Calculated properties

With rev-vdW-DF2, we obtain for CH2 on Ir(111) in the presence of preadsorbed EtCp (1.9 ligands/nm²) (simulation cell of 1.61 nm² in the surface plane) (remark: an adsorbed state may be short-lived) a shortest bond from adsorbate C to surface Ir of 2.08 Å and a C-H bond length within the adsorbate of 1.10 Å.